{"compound": "RbBe2F5", "space_group": "C2, #5", "method": "r²SCAN", "electronic dielectric constant": 1.84, "minimum optical phonon frequency at q = 0 [cm-1]": 58, "highest Γ-point phonon frequency including LO–TO splitting [cm-1]": 1050, "average polar-mode frequency ⟨ω⟩ [cm-1]": 110}